Calculated properties

| Crystal | Space group | Theory | Result |
|---|---|---|---|
| K2CuCl2F2 | Cmce | r2SCAN | electron mass (along c) 6.8 m_e; electron mass (along a) 8.4 m_e; electron mass (along b) 12 m_e |
| monoclinic RbNbOBr4 | #5 | r²SCAN+rVV10 | electron mass (along c) 1.1 m_e; electron mass (along b) 5.8 m_e; electron mass (normal to the bc plane) 21 m_e |
| tetragonal RbCuMnS2 | #119 | r2SCAN | electron mass (in the ab plane) 0.74 m_e; electron mass (along c) 1.7 m_e |
| monoclinic NaBaSbS3 | #14 | r²SCAN+rVV10 | electron mass (at 2° from a) 0.25 m_e; electron mass (along b) 2.2 m_e; electron mass (at 2° from the normal to the ab plane) 3.9 m_e |